DFT results

When GdNbSe4 (C2/c) is calculated with MS-B86bl, the calculated E$_{g}$ is 0.00 eV.